Simulation summary

Ti(OiPr)4 adsorbed on bare W(110), coverage 0.67 per nm², intact by vdW-DF2 -> min. d(Ti–W), adsorbate Ti to surface W 2.75 angstrom
TiCl4 adsorbed on bare WC(0001), ending in W, coverage 1.14 per nm², intact by rev-vdW-DF2 (remark: at best metastable, as a reacted form is lower in r2SCAN+rVV10) -> min. d(Ti–W), adsorbate Ti to surface W 2.41 angstrom